Calculated properties

Na_i in low quartz (SiO2) (charge 0, spin 1/2, about C1 symmetry, nucleus: Si with 4 O at 1.69 to 1.76 Å, with the most spin) was studied in HSE06 (remark: this charge is never the stable one), where its spin density integrated over the atom's Voronoi cell equals 0.575 electrons, its s-orbital spin population in the atom's PAW sphere equals 0.121 electrons, its site-projected net spin of p character (PAW sphere) equals 0.118 electrons and its d-orbital spin population in the atom's PAW sphere equals 0.028 electrons.
The H_i–Va_Si pair in zinc blende SiGe (an ordered alloy, charge 0, spin 1/2, about Cs symmetry, nucleus: Ge with 3 Si at 2.40 to 2.50 Å and 1 H at 2.75 Å, 3.71 Å from the atom with the most spin, mean of 2 alike) was studied in DD-PBE0 on HSE06 geometries, where its spin density integrated over the atom's Voronoi cell equals 0.033 electrons.
Au on Si's site next to interstitial H in diamond cubic Si (Fd-3m) (charge 0, spin 1, about Cs symmetry, nucleus: Au with 1 H at 1.71 Å and 4 Si at 2.36 to 2.55 Å, part of the defect and with the most spin) was studied in DD-PBE0 on HSE06 geometries (remark: the ground state is unsure), where its spin density integrated over the atom's Voronoi cell equals 0.290 electrons.
Within r2SCAN on HSE06 geometries, a vacancy of C in 4H-SiC (P63mc) (4H polytype, charge -1, spin 1/2, on the quasi-cubic site of C, about Cs symmetry, nucleus: Si with 3 C at 1.88 to 1.93 Å, with the most spin, mean of 2 alike) is found to have a spin density integrated over the atom's Voronoi cell of 0.230 electrons.
Interstitial H next to interstitial O in hexagonal La2O3 (P-3m1) (charge 0, spin 1/2, about Cs symmetry, nucleus: La with 7 O at 2.30 to 3.00 Å and 1 H at 2.70 Å, 2.54 Å from the atom with the most spin, mean of 2 alike) was studied in DD-PBE0 on HSE06 geometries (remark: this charge is never the stable one), where its spin density integrated over the atom's Voronoi cell equals -0.009 electrons.
Within r2SCAN on HSE06 geometries, Al on Si's site next to interstitial O in beta-Si3N4 (P63/m) (charge +1, spin 1, about C1 symmetry, nucleus: N with 2 Si at 1.73 to 1.75 Å and 1 Al at 1.83 Å, 3.0 Å from the atom with the most spin) is found to have a spin density integrated over the atom's Voronoi cell of 0.409 electrons.
Within r2SCAN on HSE06 geometries, the Va_Ge–Va_Ge pair in diamond-cubic Ge (Fd-3m) (at the measured lattice, charge -1, spin 1/2, about Cs symmetry, nucleus: Ge with 3 Ge at 2.48 to 2.50 Å, with the most spin, mean of 2 alike) (remark: this charge is never the stable one; may be spin-contaminated) is found to have a spin density integrated over the atom's Voronoi cell of 0.156 electrons.
Within HSE06, Va_O in rutile SnO2 (P42/mnm) (charge +1, spin 1/2, about C2v symmetry, nucleus: Sn with 5 O at 2.01 to 2.06 Å, with the most spin, mean of 2 alike) is found to have a spin density integrated over the atom's Voronoi cell of 0.172 electrons, a s-orbital spin population in the atom's PAW sphere of 0.058 electrons, a site-projected net spin of p character (PAW sphere) of 0.029 electrons, a d-orbital spin population in the atom's PAW sphere of 0.014 electrons and an atomic f spin population ρ_f (PAW sphere) of 0.002 electrons.
Fe_Ti in anatase (TiO2) (charge 0, spin 2, about D2d symmetry, nucleus: Ti with 6 O at 1.88 to 2.01 Å, 3.04 Å from the atom with the most spin, mean of 4 alike) was studied in PBEsol on HSE06 geometries, where its spin density integrated over the atom's Voronoi cell equals 0.013 electrons.
F_O in cubic Y2O3 (charge 0, spin 1/2, about C1 symmetry, nucleus: Y with 5 O at 2.21 to 2.37 Å and 1 F at 2.60 Å, with the most spin) was studied in HSE06 (remark: this charge is never the stable one), where its spin density integrated over the atom's Voronoi cell equals 0.228 electrons, its s-orbital spin population in the atom's PAW sphere equals 0.015 electrons, its site-projected net spin of p character (PAW sphere) equals 0.027 electrons, its d-orbital spin population in the atom's PAW sphere equals 0.119 electrons and its atomic f spin population ρ_f (PAW sphere) equals 0.004 electrons.
Within DD-PBE0 on HSE06 geometries, Va_In in cubic InP (F-43m) (charge -2, spin 1/2, about C3v symmetry, nucleus: In with 4 P at 2.53 to 2.60 Å, 6.37 Å from the atom with the most spin, mean of 3 alike) is found to have a spin density integrated over the atom's Voronoi cell of 0.006 electrons.
Within r2SCAN on HSE06 geometries, Va_Zn in wurtzite ZnO (P63mc) (charge +1, spin 3/2, about C3v symmetry, nucleus: Zn with 4 O at 1.96 to 1.98 Å, 4.84 Å from the atom with the most spin, mean of 6 alike) is found to have a spin density integrated over the atom's Voronoi cell of 0.003 electrons.